Nb3C2N [P-3m1], (01-13) surface by r2SCAN meta-GGA -> work function 3.72 eV
MoTe2 (molybdenum ditelluride) [R-3m, No. 166], temperature: 600, carriers: electrons, doping: 19 by r2SCAN meta-GGA -> ratio of the best axis's peak power factor with electrons at 600 K by AMSET to the worst axis's at that doping 1.2, peak figure of merit with electrons at 600 K for an assumed lattice 2.34, electrons' deformation potential 1.7 eV, electronic permittivity, as AMSET was given it 15.2